First-principles data

Li5Ta24Se49 (Cm); r2SCAN+rVV10; E<sub>f</sub> -0.99 eV per atom
O<sub>7</sub>W<sub>2</sub>Y<sub>2</sub> (No. 88); r2SCAN+U; E<sub>f</sub> -2.94 eV per atom
Cu<sub>2</sub>InSn (No. 123); r²SCAN; E<sub>f</sub> 0.23 eV per atom
Hg<sub>2</sub>Rh<sub>3</sub>Sc<sub>2</sub> (No. 139); r²SCAN; E<sub>f</sub> -0.60 eV per atom
BiLi<sub>2</sub>NbO<sub>6</sub> (No. 146); r2SCANh; E<sub>f</sub> -2.04 eV per atom
Li2MgSiTe4 (I-42m); r2SCAN+rVV10; E<sub>f</sub> -0.72 eV per atom
BiScO<sub>3</sub> (bismuth scandate) (No. 62); r²SCAN; E<sub>f</sub> -2.55 eV per atom
C<sub>10</sub>Si<sub>9</sub>Ti (No. 115); r2SCAN+rVV10; E<sub>f</sub> -0.28 eV per atom
O<sub>4</sub>Rh<sub>2</sub>Tl (No. 59); r²SCAN; E<sub>f</sub> -0.90 eV per atom
PtSiSr (No. 198); r2SCAN+rVV10; E<sub>f</sub> -1.07 eV per atom
Bi<sub>2</sub>HfPt<sub>5</sub> (No. 139); r²SCAN; E<sub>f</sub> -0.53 eV per atom
La<sub>5</sub>Tl<sub>2</sub> (No. 15); r²SCAN; E<sub>f</sub> -0.33 eV per atom
B<sub>2</sub>ReV<sub>2</sub> (No. 59); r²SCAN; E<sub>f</sub> -0.74 eV per atom
Ba2CuH4Cl (Ama2); r²SCAN; E<sub>f</sub> -0.90 eV per atom
GaO<sub>3</sub>Si (No. 162); r²SCAN; E<sub>f</sub> -2.46 eV per atom
LiVO<sub>3</sub> (lithium metavanadate) (No. 2); r2SCAN+U; E<sub>f</sub> -2.42 eV per atom